{"formula": "Al4GeIr", "sg": "I41/amd, No. 141", "xc": "r²SCAN", "average Bader volume of Ir [Å³]": 42.1, "average Bader volume of Al [Å³]": 7.7, "average Bader volume of Ge [Å³]": 32.9}